| compound | system | theory | remark | result |
|---|---|---|---|---|
| Mo(110) (clean surface) | surface Mo atom (bonded to H and 10 Mo, and to Si of the adsorbate; 0.1 Å above the adsorbate-free surface's top heavy atom; one of 5 alike) beside reacted trisilylamine (split into H7NSi3 (on Mo) and 2 × H (on Mo)), at a coverage of 0.89/nm² | RPBE ΔSCF on r2SCAN+rVV10 geometries | its lab check passed, but had no case like this; other products may be lower | binding energy E_b of the molybdenum 3d5/2 level with respect to the Fermi energy after calibration to one experimental line 227.70 eV; Mo 3d5/2 CLS relative to the substrate component -0.19 eV |
| Cu(111) (clean surface) | Mo atom (bonded to 6 F) of intact adsorbed MoF6, at a coverage of 1.14/nm² | RPBE ΔSCF on r2SCAN+rVV10 geometries | its lab check passed, but had no case like this; its calibration, in a metal, may not carry over; about the mean of a spin-split line; less sure for a transition metal in a compound | binding energy E_b of the molybdenum 3d5/2 level with respect to the Fermi energy after calibration to one experimental line 229.83 eV |